First-principles data

Crystal & Symmetry & System & Method & Remark & Formation enthalpy [eV] \\
\hline
BaO$_6$Br$_2$ & C2/c & neutral O vacancy (V$_{\mathrm{O}}$) (site 2 of 3), 36-atom cell, from the pure elements & r2SCAN+rVV10 & doubtful: it relaxed to a cell whose proportions differ from the given one's by over 8% & 0.98 \\